Simulation summary

TASK run on trigonal ordered Zn0.5Hg0.5S0.5Se0.5 in P3m1, No. 156, under biaxial strain of -4.5% in the (10-10) plane finished: calculated E_gap = 1.2 eV
PBEsol run on Zn3InAlSe6 in R3, +3% biaxial strain in the (0001) plane finished: effective mass of electrons = 0.13 m_e